{"formula": "AlIn3", "sg": "I4/mmm", "xc": "LDA", "remark": "doubtful: the cell and its end members may not have kept one structure", "alloy formation energy referenced to the I4/mmm phases of indium and aluminum [meV per atom]": 102.1}
{"formula": "ordered Al0.5In0.5", "sg": "P4/mmm", "xc": "r2SCAN", "remark": "doubtful: the cell and its end members may not have kept one structure", "alloy formation energy referenced to the I4/mmm phases of indium and aluminum [meV per atom]": 215.9}